DFT results

vdW-DF2 run on tricarbonyl(2,3-dimethylbutadiene)ruthenium adsorbed on bare β-Mo2N(001), molecular adsorption, coverage 0.69 nm⁻² (remark: partly dissociated, with a bond stretched by over 18%; the surface is metastable, as it has a lower form) finished: shortest Ru_ads–Mo_surf bond distance = 2.75 Å
rev-vdW-DF2 run on RuCpEt(CO)2 adsorbed on bare Mo(110), molecular adsorption, coverage 0.89 nm⁻² finished: shortest Ru_ads–Mo_surf bond distance = 2.74 Å